formula; symmetry; case; functional; remark; result
SrEuAsI; R3m; strained +2.25% in shear between [11̄00] and [0001]; PET-OMat-S (machine-learned potential); -; "strain energy per atom 0.974 meV atom⁻¹; τ_shear 0.398 GPa"
Au₂Hf; I4/mmm; -; SevenNet-0 (machine-learned potential); -; volume per atom 18.8 Å³ per atom
GaS; -; sheet, +1.5% biaxial strain in its plane; rev-vdW-DF2; -; theoretical bandgap 1.90 eV
Cd₆SSe₂Te₃; P3m1; -; rev-vdW-DF2; -; volume per atom 32.2 Å³ per atom
PdCoTe₄; P2/m; (001) biaxial strain, ε = -1.6%; LDA; -; theoretical bandgap 0.00 eV
Ti2NbN3; Pmmm; +2.25% shear strain between [001] and [010]; rSCAN; -; near-Fermi-level density of states (DOS, window half-width ≈ 0.4 eV) 0.431 states/eV per atom
MnNb₂Si₆; C222; (001) biaxial strain, ε = +3%; LDA; -; "near-Fermi-level density of states (DOS, window half-width ≈ 0.2 eV) 0.331 states/eV per atom; spin polarisation near the Fermi level -18.69 %; largest atomic spin magnetic moment 0.874 μ_B"
FeScGe; P6̄2m; -; PBE; doubtful: it includes the strain energy of another functional's geometry; E_form -0.52 eV per atom